First-principles data

diamond cubic elemental silicon, Au-H pair (Au(Si)–H(i)), charge 0, spin 1, about Cs symmetry, nucleus: Si with 1 H at 1.69 Å, 3 Si at 2.33 to 2.35 Å and 1 Au at 2.55 Å, 2.55 Å from the atom with the most spin by DD-PBE0 on HSE06 geometries (remark: the ground state is unsure; the isotropic part lacks core polarization) → isotropic ²⁹Si hyperfine coupling a -3.54 MHz, axial ²⁹Si hyperfine coupling b (A∥ = a + 2b) -5.68 MHz